At the PET-OMat-S (machine-learned potential) level, TiPdGe (P-62m, No. 189) (uniaxial strain ∥ [11-20]: +1%) shows a min. optical phonon freq. at Γ (imag. as negative) of 64.72 cm⁻¹.
According to r2SCAN, MnCaSe2 (R-3m, No. 166) (remark: not the ground state) has a min. optical phonon freq. at Γ (imag. as negative) of 108.7 cm⁻¹.
At the PET-OMat-S (machine-learned potential) level, MgSiO3 post-perovskite (Cmcm, No. 63) (applied [010]–[100] shear of +1.12%) shows a min. optical phonon freq. at Γ (imag. as negative) of 192.4 cm⁻¹.
According to PBEsol, MgHgZnTe3 (Pmm2) has a min. optical phonon freq. at Γ (imag. as negative) of 21.75 cm⁻¹.
According to PBEsol, Re3Ga (Fm-3m) (on the lattice of Mn3Ga) has a min. optical phonon freq. at Γ (imag. as negative) of 184.9 cm⁻¹.
According to PBEsol, TiNbC2 (R3m, No. 160) (in the TiCrC2 lattice) has a min. optical phonon freq. at Γ (imag. as negative) of 269.6 cm⁻¹.
According to vdW-DF3-opt2, Si5Sn (I-4m2, No. 119) has a min. optical phonon freq. at Γ (imag. as negative) of 81.76 cm⁻¹.
According to PBEsol, In2GaN3 (P-3m1, No. 164) has a min. optical phonon freq. at Γ (imag. as negative) of 105.5 cm⁻¹, a Tr(κL)/3 at room temperature of 3.725 W/(m K), an in-plane (⊥ c) lattice thermal conductivity at room temperature of 3.637 W/(m K), a κL along the c axis at room temperature of 3.900 W/(m K) and a κl,avg (300 K, no isotope scattering) of 3.728 W/(m K).
According to r2SCAN, SnCdHgZnS4 (Pm, No. 6) has a min. optical phonon freq. at Γ (imag. as negative) of 28.24 cm⁻¹, an average electronic part of the relative permittivity of 5.772 and a polarization-averaged long-wavelength refractive index of 2.403.
At the SevenNet-0 (machine-learned potential) level, InGa2AlP2As2 (Cm) shows a min. optical phonon freq. at Γ (imag. as negative) of 59.64 cm⁻¹.
At the rVV10 level, rhombohedral Sb2Te3 (R-3m) shows a min. optical phonon freq. at Γ (imag. as negative) of 45.56 cm⁻¹.
According to MACE-MPA-0 (machine-learned potential), CuBO2 (C2/m, No. 12) has a min. optical phonon freq. at Γ (imag. as negative) of 118.5 cm⁻¹.